Calculated properties

According to PBEsol, MnFeNi$_{6}$ (P4/mmm, No. 123) has a lowest zone-center optical phonon frequency (negative if imaginary) of 163.5 1/cm.
According to PET-OMat-S (machine-learned potential), Mg2SSe (R-3m) (+2.4% biaxial strain in the (11-20) plane) has a lowest zone-center optical phonon frequency (negative if imaginary) of 108.7 1/cm.
According to PET-MAD-S 1.6 (machine-learned potential), ZrHfSiN (R3m, No. 160) has a lowest zone-center optical phonon frequency (negative if imaginary) of 119.6 1/cm.
According to PBE, alpha-GeTe (R3m) has a lowest zone-center optical phonon frequency (negative if imaginary) of 91.96 1/cm.
According to PBEsol, SnGeS$_{2}$ (Pm, No. 6) has a lowest zone-center optical phonon frequency (negative if imaginary) of 37.49 1/cm.
At the PET-OMat-S (machine-learned potential) level, WMoSi4 (P2) shows a lowest zone-center optical phonon frequency (negative if imaginary) of 112.1 1/cm.
According to PET-OMat-S (machine-learned potential), Pt$_{3}$Ni$_{3}$P$_{2}$ (P-4m2, No. 115) has a lowest zone-center optical phonon frequency (negative if imaginary) of -114.9 1/cm.
According to PET-OMat-S (machine-learned potential), Y2Sc2InN5 (R3m) has a lowest zone-center optical phonon frequency (negative if imaginary) of 81.73 1/cm.